Calculations on a Zn atom (bonded to 4 O; 3.82 Å from the defect) at an O vacancy (charge +2; the missing O was bonded to 2 In and 1 Zn; nearest metals Zn at 2.8 Å, In at 2.9 Å, Zn at 3.2 Å, In at 3.3 Å and Ga at 3.6 Å) in low-density a-InGaZnO₄ (ρ = 5.53 g/cm³) with DFT (r2SCAN) (remark: not checked against measurements; a learned potential made the glass; without the cell's charged background, about 0.2 eV higher per unit of positive charge; with the core hole its sign may differ) yield an initial-state Zn 1s binding-energy shift (relative to its element's mean in the defect-free film) of 0.34 eV and an initial-state Zn 1s binding-energy shift (relative to the same atom without the defect) of 0.08 eV.